Computed values

Task: estimate the optB88-vdW result for an In dopant on a W site (InW) in NbS$_{2}$Te$_{2}$W (space group P-6m2) (1 in every 4 substituted).
Answer: D(E) averaged from about 0.4 eV below to about 0.4 eV above E$_{F}$ 0.700 states/eV per atom

Q: What does vdW-DF give for fcc gold (remark: doubtful)?
A: The D(E) averaged from about 0.4 eV below to about 0.4 eV above E$_{F}$ is 0.332 states/eV per atom.

Task: estimate the RPBE result for AlCuNi (space group P3m1).
Answer: D(E) averaged from about 0.4 eV below to about 0.4 eV above E$_{F}$ 0.605 states/eV per atom

Task: estimate the PBE result for a Mo dopant on a Ti site (MoTi) (site 1 of 3) in ordered Zr$_{0.5}$Ti$_{0.5}$N (space group Pm) (1 in every 6 substituted).
Answer: D(E) averaged from about 0.4 eV below to about 0.4 eV above E$_{F}$ 0.413 states/eV per atom

Task: estimate the LDA result for ZrGeSb (space group P4/nmm).
Answer: D(E) averaged from about 0.4 eV below to about 0.4 eV above E$_{F}$ 0.352 states/eV per atom

Task: estimate the r2SCAN result for a neutral native Ge interstitial ($\mathrm{Ge_{i}}$) in CGe$_{5}$Si$_{5}$Sn (space group Pm) (supercell of 24 atoms).
Answer: D(E) averaged from about 0.4 eV below to about 0.4 eV above E$_{F}$ 0.093 states/eV per atom

Q: What does r2SCAN give for a Bi dopant on a Sb site (BiSb) in Ag$_{4}$Sb$_{2}$Sr (space group R-3m) (1 in every 8 substituted)?
A: The D(E) averaged from about 0.4 eV below to about 0.4 eV above E$_{F}$ is 0.131 states/eV per atom.

Task: estimate the r2SCAN result for Al$_{10}$MoTi (space group R-3).
Answer: D(E) averaged from about 0.4 eV below to about 0.4 eV above E$_{F}$ 0.368 states/eV per atom

Q: What does SCAN give for inverse Heusler Mn$_{2}$RuSi (remark: doubtful)?
A: The D(E) averaged from about 0.4 eV below to about 0.4 eV above E$_{F}$ is 0.391 states/eV per atom, the electron spin polarization in an energy window around E$_{F}$ is 97.06 % and the highest spin magnetic moment among all atomic sites is 3.098 μ_B.

Q: What does AM05 give for ordered Mo$_{0.5}$W$_{0.5}$FeGa$_{2}$Ge$_{2}$ (space group I-42m)?
A: The D(E) averaged from about 0.4 eV below to about 0.4 eV above E$_{F}$ is 0.655 states/eV per atom, the electron spin polarization in an energy window around E$_{F}$ is -27.32 % and the highest spin magnetic moment among all atomic sites is 1.704 μ_B.

Q: What does PBE give for LaPt$_{2}$Si (space group R-3m)?
A: The D(E) averaged from about 0.4 eV below to about 0.4 eV above E$_{F}$ is 0.483 states/eV per atom.

Q: What does PBEsol give for a neutral C vacancy (VC) in COSc$_{2}$ (space group R-3m) (supercell of 28 atoms)?
A: The D(E) averaged from about 0.4 eV below to about 0.4 eV above E$_{F}$ is 0.180 states/eV per atom.

Task: estimate the PBEsol result for a neutral Ti vacancy (VTi) (site 1 of 2) in N$_{5}$NbTi$_{4}$ (space group C2/m) (supercell of 30 atoms).
Answer: D(E) averaged from about 0.4 eV below to about 0.4 eV above E$_{F}$ 0.370 states/eV per atom

Task: estimate the PBEsol result for D023 ZrAl3 (space group I4/mmm).
Answer: D(E) averaged from about 0.4 eV below to about 0.4 eV above E$_{F}$ 0.270 states/eV per atom

Task: estimate the r2SCAN result for an Al dopant on a Si site (AlSi) (site 2 of 7) in ordered Si$_{3.5}$Ge$_{0.5}$C$_{3}$ (space group Cm) (Al doping level: 7.14%).
Answer: D(E) averaged from about 0.4 eV below to about 0.4 eV above E$_{F}$ 0.018 states/eV per atom

Task: estimate the PBE result for neutral Ni on the Co site (NiCo) in Co$_{3}$NiSi$_{8}$ (space group Pm-3m) (supercell of 24 atoms).
Answer: D(E) averaged from about 0.4 eV below to about 0.4 eV above E$_{F}$ 0.231 states/eV per atom

Q: What does PBEsol give for Sn substituting for Pb in Li6PtPb2 (space group P-62m) (1 in 6) (remark: doubtful)?
A: The D(E) averaged from about 0.4 eV below to about 0.4 eV above E$_{F}$ is 0.258 states/eV per atom.

Q: What does rev-vdW-DF2 give for a P dopant on a C site (PC) in CGeSi$_{2}$ (space group R3m) (1 in every 7 substituted)?
A: The D(E) averaged from about 0.4 eV below to about 0.4 eV above E$_{F}$ is 0.186 states/eV per atom.

Q: What does rev-vdW-DF2 give for the (100) surface of IrPtSi$_{2}$ (space group Pmn2$_{1}$) (slab thickness = 7.1 Å)?
A: The D(E) averaged from about 0.4 eV below to about 0.4 eV above E$_{F}$ is 0.460 states/eV per atom.

Task: estimate the r²SCAN+D3(BJ) result for a Bi dopant on a Te site (BiTe) (site 2 of 4) in ordered Zr$_{0.5}$Ti$_{0.5}$PtTe$_{4}$ (space group P2/m) (Bi doping level: 12.5%).
Answer: D(E) averaged from about 0.4 eV below to about 0.4 eV above E$_{F}$ 0.449 states/eV per atom

Task: estimate the optB88-vdW result for In substituting for Ta in 1T-TaSe2 (space group P-3m1) (under -3% of biaxial strain in the (0001) plane, 1 in 9).
Answer: D(E) averaged from about 0.4 eV below to about 0.4 eV above E$_{F}$ 0.503 states/eV per atom

Task: estimate the PBEsol result for Hf$_{3}$Si$_{2}$ (space group P4/mbm).
Answer: D(E) averaged from about 0.4 eV below to about 0.4 eV above E$_{F}$ 0.655 states/eV per atom

Task: estimate the WC result for a C dopant on a N site (CN) (next to 1 Nb and 5 Ti) in N$_{4}$NbTi$_{3}$ (space group Cmmm) (C doping level: 25%).
Answer: D(E) averaged from about 0.4 eV below to about 0.4 eV above E$_{F}$ 0.370 states/eV per atom

Task: estimate the PBEsol result for Co$_{2}$FeNi$_{4}$Pt (space group P-4m2).
Answer: D(E) averaged from about 0.4 eV below to about 0.4 eV above E$_{F}$ 1.128 states/eV per atom, electron spin polarization in an energy window around E$_{F}$ -52.51 % and highest spin magnetic moment among all atomic sites 2.681 μ_B